DFT results

[PBEsol on HSE06 geometries] cubic yttrium oxide, complex of a missing oxygen atom and a substitutional calcium impurity at the yttrium site (v_O–Ca_Y), charge state 0, total spin 1/2, Y site with CN = 6 (avg. Y–O 2.28 Å), point group ≈ C1: N↑ − N↓ summed over all Ca atoms = 0.14 electrons, N↑ − N↓ summed over all O atoms = 0.27 electrons, N↑ − N↓ summed over all Y atoms = 0.60 electrons
[PBEsol on HSE06 geometries] wurtzite gallium nitride (space group P6₃mc, #186), complex of a substitutional manganese impurity at the gallium site and a substitutional calcium impurity at the gallium site (Mn_Ga–Ca_Ga), charge state +1, S = 1, approximately Cs symmetry: N↑ − N↓ summed over all Ca atoms = 0.01 electrons, N↑ − N↓ summed over all Ga atoms = 0.12 electrons, N↑ − N↓ summed over all Mn atoms = 1.72 electrons, N↑ − N↓ summed over all N atoms = 0.16 electrons